Computed values

## FePt2 intermetallic (space group C2/m)
GGA-PBEsol results
V/N: 14 Å³ per atom

## ordered CdPbS0.5Se1.5 (space group P3m1)
GGA-PBEsol results
V/N: 31 Å³ per atom

## Au2ZnGeTe4 (space group I-4)
PET-OMAD-S (machine-learned potential) results
V/N: 29 Å³ per atom

## PdInSn intermetallic (space group Cmmm)
GGA-PBEsol results
V/N: 21 Å³ per atom

## TaMo4CN4 (space group P3m1)
SevenNet-0 (machine-learned potential) results
V/N: 10 Å³ per atom

## zirconium rhodium copper silicide (ZrRhCuSi2) (space group I-4m2)
r²SCAN results
V/N: 15 Å³ per atom

## SrMgAuAg intermetallic (space group R3m)
GGA-PBEsol results
V/N: 25 Å³ per atom

## Zr3S2Se4 (space group P-3m1), -1% biaxial strain in the (0001) plane
HSE06+D3(BJ) results
V/N: 23 Å³ per atom